crystal & space group & case & functional & remark & result & lab value \\
\hline
tetragonal CdF$_{2}$ (cadmium fluoride) & P4$_{2}$/mnm & +2.4% biaxial (001) strain at constant perpendicular cell length & PBEsol & doubtful & harmonic average of the effective mass of holes over crystal directions 1.488 m_0; E(ε) − E(0) 7.165 meV per atom & - \\
rhombohedral WZrSiN & R3m & pressurized to 20 GPa & LDA & - & ΔV/V -7.619 % & - \\
Bi2AlRuO6 & R3 & - & SevenNet-0 (machine-learned potential) & - & volume 12.2 A^3/atom & - \\
R-phase FeBiO$_{3}$ & - & biaxially strained by +3.6% in the (0001) plane & PBEsol & - & highest spin moment of any atom 3.653 μB; mean in-plane normal stress in the tension-positive convention 10.05 GPa & unstrained FeBiO3 (R3c): ordered moment 3.8 μB (for Fe, approximate) \\
MnBi$_{2}$S$_{4}$ (manganese bismuth sulfide) & - & 2D form & PBEsol & - & E$_{vac}$ − E$_{CBM}$ 4.69 eV & - \\
CuSn3 & C2/m & at 2 GPa & PBEsol & - & longest Cu bond length in the first coordination shell 2.665 Å; ΔV/V -2.890 % & - \\
TiHf$_{2}$S$_{3}$Se$_{3}$ & - & 2D form, isotropic in-plane strain of +3% & PBE & - & E(ε) − E(0) 17.35 meV per atom; avg. in-plane σ$_{2D}$ (tension > 0) 2.352 N/m & - \\
WMoSe$_{4}$ (tungsten molybdenum selenide) & - & 2D form, isotropic in-plane strain of -0.5% & GLLB-SC & doubtful & electron band mass 0.68 m_0 & - \\